First-principles data

With DFT-r2SCAN, we obtain for Co<sub>2</sub>ZnSi (Fm-3m, cubic) a shear modulus of 101 GPa, a Young's modulus of 262 GPa, a Poisson ratio of 0.30, a density of 8.11 g/cm³, a hydrostatic bulk modulus of 214 GPa and a universal anisotropy index of 0.40.